[PBE0@PBE] (11-20) NaBiTe2 surface [R3m, #160], slab thickness = 7.9 Å: calculated smallest direct gap = 2.212 eV
[LDA] (010) lanthanum yttrium oxide surface [P2_1/m, #11], slab thickness = 7.6 Å: ionization potential (IP) = 4.58 eV